Simulation summary

DFT-r2SCAN gives CdPtSc (space group Cmcm, #63) a modulus of rigidity (G) of 38.3 GPa and a Young modulus of 103 GPa.

DFT-HSE06 gives AlCuCs2Cl6 (space group I-42m, #121) a calculated lowest direct bandgap of 4.61 eV.

a study of an altermagnet's splitting in HSE06 (with r2SCAN+U's k-mesh correction) predicts that V2LaOF5 (space group P4/mmm, #123) (remark: from a coarse k-mesh) has an average altermagnetic spin splitting (HSE06) of 0.307 eV.

DFT-r2SCAN predicts that RuOF3 (space group Cc, #9) has an E_f of -1.59 eV/atom.

r2SCAN+D3 predicts that SiH4 (space group I-42m) has a magnetization M of 0.00 Bohr magnetons per atom.

DFT-r2SCAN predicts that ZrWN3 (space group Cmcm) has an atomic volume of 10.7 Å3/atom.

DFT-HSE06 gives CsNi(SeH)Se (space group P21/m) a calculated electronic band gap of 2.04 eV.

r2SCAN+rVV10 predicts that AlSrLiSb2 (space group P3m1, #156) has a mass density of 4.37 g/cm^3, an energy relative to competing phases of 41 meV/atom and a crystal binding energy relative to isolated atoms of 3.34 eV/atom.

r2SCAN+rVV10 gives CaAlOsO5 (space group C2/c) a magnetization M of 0.00 Bohr magnetons per atom.

G₀W₀@r2SCAN gives Lu2Ba3O6 (space group R-3c, #167) (start: r²SCAN) a smallest direct quasiparticle gap from G0W0 on top of r2SCAN of 5.41 eV and a G₀W₀/r²SCAN gap difference E_g(direct) − E_g(fundamental) of 0.00 eV.

DFT-r2SCAN predicts that Ru2VGa (space group P4/mmm) has an E_f of -0.49 eV/atom.

r2SCAN+rVV10 gives Sn3CaI8 (space group R-3m, #166) a calculated electronic band gap of 2.09 eV.

a learned potential, which relaxed it where DFT didn't gives VCaLiO4 (space group I2_12_12_1, #24) a MLIP-optimized volume of 12.05 Å3/atom, an E_form (relaxed and evaluated with an ML potential) of -2.806 eV/atom and an energy above hull after MLIP-only relaxation of 25 meV/atom.

r2SCAN+U predicts that Fe2PbO4 (space group P1, #1) has an atomic volume of 16.8 Å3/atom.

r2SCAN+rVV10 gives CuLiRb2Cl6 (space group Fm-3m, #225) a mass density of 3.23 g/cm^3 and a crystal binding energy relative to isolated atoms of 3.15 eV/atom.

DFT-r2SCAN predicts that NbBaKO4 (space group C2/m, #12) has a mass density of 4.30 g/cm^3 and a crystal binding energy relative to isolated atoms of 5.81 eV/atom.